Calculated properties

LaV3O9 (P21/m), Ti on V's site by the study of a defect (r2SCAN, against HSE06's band edges) -> ΔHf of the defect at EF = E_VBM + Eg/2 in its most favorable growth limit 1.78 eV
Ag2CdGeS4 (Pna21, no. 33), substitutional B on the Ge site (BGe) by the study of a defect (r2SCAN, against HSE06's band edges) -> ΔHf of the defect at EF = E_VBM + Eg/2 in its most favorable growth limit 0.61 eV
Ag2Zn(CO3)2 (R-3, no. 148), substitutional Mg on the Zn site (MgZn) by the study of a defect (r2SCAN, against HSE06's band edges, with one trapped carrier's self-interaction removed) -> ΔHf of the defect at EF = E_VBM + Eg/2 in its most favorable growth limit -0.22 eV
In2SnS (I-42d, no. 122), interstitial Si atom (Si_i) by the study of a defect (r2SCAN+rVV10, against HSE06's band edges) -> ΔHf of the defect at EF = E_VBM + Eg/2 in its most favorable growth limit 1.66 eV, energy to form the interstitial from its elemental reservoir at a mid-gap Fermi level 1.66 eV
Cu2ZnGeTe4 (I-4, no. 82), interstitial Na atom (Na_i) by the study of a defect (r2SCAN, against HSE06's band edges) -> ΔHf of the defect at EF = E_VBM + Eg/2 in its most favorable growth limit 1.34 eV, energy to form the interstitial from its elemental reservoir at a mid-gap Fermi level -0.51 eV
CdIn4As4S (R3m, no. 160), interstitial Ag atom (Ag_i) by the study of a defect (r2SCAN+rVV10, against HSE06's band edges) -> ΔHf of the defect at EF = E_VBM + Eg/2 in its most favorable growth limit 0.85 eV, energy to form the interstitial from its elemental reservoir at a mid-gap Fermi level 0.85 eV
monoclinic Y2MoO6, interstitial Cu atom (Cu_i) by the study of a defect (r2SCAN, against HSE06's band edges) -> ΔHf of the defect at EF = E_VBM + Eg/2 in its most favorable growth limit 1.57 eV, energy to form the interstitial from its elemental reservoir at a mid-gap Fermi level 1.57 eV
rocksalt CaO (Fm-3m, no. 225), interstitial Mg atom (Mg_i) by the study of a defect (r2SCAN, against HSE06's band edges, with one trapped carrier's self-interaction removed) -> ΔHf of the defect at EF = E_VBM + Eg/2 in its most favorable growth limit 2.23 eV, energy to form the interstitial from its elemental reservoir at a mid-gap Fermi level 2.23 eV
AgAsS (Pnma, no. 62), interstitial O atom (O_i) by the study of a defect (r2SCAN, against HSE06's band edges) -> ΔHf of the defect at EF = E_VBM + Eg/2 in its most favorable growth limit 1.24 eV, energy to form the interstitial from its elemental reservoir at a mid-gap Fermi level -0.87 eV
rutile SnO2 (P42/mnm), Ti on Sn's site by the study of a defect (r2SCAN, against HSE06's band edges, with one trapped carrier's self-interaction removed) -> ΔHf of the defect at EF = E_VBM + Eg/2 in its most favorable growth limit 0.36 eV
Cu2HgSiTe3S (Cm, no. 8), interstitial P atom (P_i) by the study of a defect (r2SCAN+rVV10, against HSE06's band edges) -> ΔHf of the defect at EF = E_VBM + Eg/2 in its most favorable growth limit 1.87 eV, energy to form the interstitial from its elemental reservoir at a mid-gap Fermi level 1.51 eV
Th2Se5 (Pbcn, no. 60), substitutional Cr on the Th site (CrTh) by the study of a defect (r2SCAN, against HSE06's band edges) -> ΔHf of the defect at EF = E_VBM + Eg/2 in its most favorable growth limit 1.44 eV
SbAsS3 (Pnma, no. 62), substitutional Sn on the Sb site (SnSb) by the study of a defect (r2SCAN+rVV10, against HSE06's band edges) -> ΔHf of the defect at EF = E_VBM + Eg/2 in its most favorable growth limit 0.29 eV
bixbyite In2O3, interstitial Al atom (Al_i) by the study of a defect (r2SCAN, against HSE06's band edges) -> ΔHf of the defect at EF = E_VBM + Eg/2 in its most favorable growth limit -0.80 eV, energy to form the interstitial from its elemental reservoir at a mid-gap Fermi level -4.47 eV
Zr3O3N2 (Cmcm, no. 63), N vacancy (VN) by the study of a defect (r2SCAN, against HSE06's band edges) -> ΔHf of the defect at EF = E_VBM + Eg/2 in its most favorable growth limit 1.76 eV
triclinic CaSi2O5, interstitial Ag atom (Ag_i) by the study of a defect (r2SCAN, against HSE06's band edges) -> ΔHf of the defect at EF = E_VBM + Eg/2 in its most favorable growth limit 5.10 eV, energy to form the interstitial from its elemental reservoir at a mid-gap Fermi level 5.10 eV
AgHgPO4 (Fdd2, no. 43), substitutional Tl on the Hg site (TlHg) by the study of a defect (r2SCAN, against HSE06's band edges) -> ΔHf of the defect at EF = E_VBM + Eg/2 in its most favorable growth limit 0.63 eV
Sr3Ga4O9 (P-1), interstitial N by the study of a defect (r2SCAN, against HSE06's band edges) -> ΔHf of the defect at EF = E_VBM + Eg/2 in its most favorable growth limit 4.17 eV, energy to form the interstitial from its elemental reservoir at a mid-gap Fermi level 3.14 eV
MgZnSn2As4 (I-4, no. 82), substitutional Cr on the Sn site (CrSn) by the study of a defect (r2SCAN+rVV10, against HSE06's band edges) -> ΔHf of the defect at EF = E_VBM + Eg/2 in its most favorable growth limit 1.61 eV
MgCd2Te3 (Cc, no. 9), interstitial Ag atom (Ag_i) by the study of a defect (r2SCAN+rVV10, against HSE06's band edges) -> ΔHf of the defect at EF = E_VBM + Eg/2 in its most favorable growth limit 0.84 eV, energy to form the interstitial from its elemental reservoir at a mid-gap Fermi level 0.84 eV
Cu2ZnSnSe2S2 (Fmm2), interstitial H by the study of a defect (r2SCAN, against HSE06's band edges) -> ΔHf of the defect at EF = E_VBM + Eg/2 in its most favorable growth limit 1.45 eV
MgHg2CdTe4 (I-42m), interstitial F by the study of a defect (r2SCAN+rVV10, against HSE06's band edges) -> ΔHf of the defect at EF = E_VBM + Eg/2 in its most favorable growth limit 1.81 eV, energy to form the interstitial from its elemental reservoir at a mid-gap Fermi level -3.01 eV
ZrSnO4 (Cmmm, no. 65), substitutional Pb on the Sn site (PbSn) by the study of a defect (r2SCAN, against HSE06's band edges, with one trapped carrier's self-interaction removed) -> ΔHf of the defect at EF = E_VBM + Eg/2 in its most favorable growth limit 0.85 eV
AgHg2GaS4 (I-42m, no. 121), interstitial F atom (F_i) by the study of a defect (r2SCAN, against HSE06's band edges) -> ΔHf of the defect at EF = E_VBM + Eg/2 in its most favorable growth limit 1.13 eV, energy to form the interstitial from its elemental reservoir at a mid-gap Fermi level -1.97 eV